Calculated properties

HSE06 hybrid DFT run on ordered Sn0.5Ge0.5Se0.5S0.25Te0.25 [Pm, No. 6] (remark: doubtful: it includes the strain energy of another functional's geometry) finished: energy of mixing from Sn2Ge2Se3Te and Sn2Ge2S3Te in the Pm structure = -2.420 meV/atom